Calculated properties

formula  space group  system  theory  remark  result
Ca3HfZr2N6 (calcium hafnium zirconium nitride)  C2/m, #12  (1 0 0) slab, 14.1-Å-thick slab  vdW-DF3-opt2  -  ionization energy 3.60 eV
ordered Hf0.5Ti0.5N  I4_1/amd, #141  neutral Ti vacancy defect, 32-site supercell  WC  -  near-Fermi-level density of states (DOS, window half-width ≈ 0.4 eV) 0.353 states/eV per atom
TiNb2Ni3Cu3Al3  Imm2, #44  -  GGA-PBEsol  -  calculated band-gap energy 0.00 eV
(1 1 0)-oriented ordered Mg0.5Zn0.5La surface  Fm-3m, #225  8.0-Å-thick slab  r²SCAN  -  WF 3.24 eV
ZrCoBC  -  (100)-oriented film, film thickness ~10 Å, plane indexed on the ordered lattice, Pt replacing the outermost Co atoms  GGA-PBEsol  -  near-Fermi-level density of states (DOS, window half-width ≈ 0.2 eV) 0.390 states/eV per atom
L12 PdCu3  Pm-3m  Li substituting for Cu, 1 in 24  r²SCAN  -  unit-cell edge length a 3.673 Å; ⟨dNN⟩ (dopant site, 12-fold coordination) 2.607 Å; change in cell volume per atom 0.044 %
CrZn4Ir4 intermetallic  Cm, #8  -  SevenNet-0 (machine-learned potential)  -  atomic volume 14.2 Å^3/atom
CdMg3S3Se  Amm2  -  PET-OMat-S+D3(BJ) (machine-learned potential)  -  formation energy per atom -1.23 eV per atom
Yb4H4Br3Cl  I4mm  -  HSE06  -  polycrystalline shear modulus in the Voigt-Reuss-Hill approximation 11.19 GPa; E_VRH 26.27 GPa; mixing energy relative to YbHCl and YbHBr in the P4/nmm structure 3.348 meV atom⁻¹; Poisson's ratio (Voigt–Reuss–Hill average) 0.173; aggregate compressional wave velocity VP 2.103 km/s; speed of sound (shear waves, polycrystal) 1.322 km/s
Zr3Ti2Ir3 intermetallic  P6_3/mcm, #193  neutral Ti on the Ir site, 32-atom supercell, elemental reference states  r²SCAN  -  formation energy 3.04 eV
ZrSn4S2Se8  P1, #1  neutral Se vacancy defect (site 5 of 8), 30-atom supercell, elemental reference states  rVV10  -  formation energy 1.53 eV
Ca2NiTe4O10Cl2  P-1  neutral Cl vacancy, 38-atom cell, from the pure elements  r²SCAN  -  formation energy 3.22 eV
Ni5O8 (nickel oxide)  C2/m, #12  -  r²SCAN  not the ground state  largest local magnetic moment (spin contribution) 1.571 Bohr magnetons
Yb2SnGe2 (ytterbium tin germanide)  P4/mbm, #127  Zn incorporated on the Ge sublattice, 1 out of 12  HSE06  doubtful: it includes the strain energy of another functional's geometry  substitution energy 0.47 eV
ordered K2.5Li0.5Sb  R-3m, #166  -  HSE06  -  calculated widest gap in the density of states around EF 1.157 eV; calculated electronic gap between occupied and empty levels 1.157 eV
FrAt (francium astatide)  Pm-3m, #221  -  HSE06  -  calculated widest gap in the density of states around EF 3.413 eV; calculated electronic gap between occupied and empty levels 3.413 eV
Sc4Cu3Ag3  Amm2  -  GGA-PBEsol  -  B0 102 GPa
BaPdZnAl intermetallic  R3m, #160  (11-20) slab, 8.7-Å-thick slab  r2SCAN+SOC  doubtful  near-Fermi-level density of states (DOS, window half-width ≈ 0.2 eV) 0.709 states/eV per atom
LiZn2AlO4 (lithium zinc aluminum oxide)  I-42m, #121  neutral Li on the Al site, 40-site supercell  r²SCAN  -  calculated widest gap in the density of states around EF 2.906 eV; calculated electronic gap between occupied and empty levels 0.000 eV
Ca2PtO4 (calcium platinum oxide)  Pbam, #55  N incorporated on the O sublattice (next to 2 Pt), 1 out of 16  r²SCAN  -  substitution energy 3.36 eV
Ga3Al2N2SbP2  Cm, #8  -  PET-OMat-S (machine-learned potential)  -  atomic volume 17.6 Å^3/atom
PdAs2O6  P-31m  (11-20) surface, 9.8 Å film  GGA-PBEsol  -  calculated lowest direct bandgap 0.218 eV
ordered Sc2Te0.5S0.5  Imma, #74  -  GGA-PBEsol  -  formation energy per atom -0.92 eV per atom
Zr3TiO8  Cmmm  (100) surface, 10.1 Å film  SG4  -  ionization energy 6.90 eV